1. InGaZnO₄ with an amorphous structure, O atom (bonded to 1 In, 1 Ga and 1 Zn; 3.43 Å from the defect) at an O vacancy (charge 0; the missing O was bonded to 3 In; nearest metals In at 1.7 Å, In at 1.8 Å, In at 2.1 Å, Zn at 3.1 Å and In at 3.2 Å): DFT (r2SCAN) (remark: not checked against measurements; a learned potential made the glass; with the core hole its sign may differ) ΔEB(O 1s, initial state) with respect to the pristine-film O average -0.36 eV, initial-state oxygen 1s core-electron binding energy minus that of the same atom without the defect 0.12 eV